Formula, Symmetry, System, Theory, Remark, Result
SiS₂, -, "point defect Ga_Si in a sheet, 6.25% Ga", DFT-PBEsol, -, electron work function 6.23 eV
CuF3, -, "O substituting for F in a sheet, 1 in 24", r2SCAN+D4, -, M_tot per cell 17 μ_B; largest on-site spin moment 1.319 μ_B
HfZrO4, Pmn21, -, rMS-RPBEl, doubtful: it includes the strain energy of another functional's geometry, alloy formation enthalpy from the Pnma parent compounds HfO₂ and ZrO₂ 1.272 meV atom⁻¹
Y₆PdBi₂, "P6̄2m, no. 189", -, DFT-HSE06, -, calculated bandgap 0.00 eV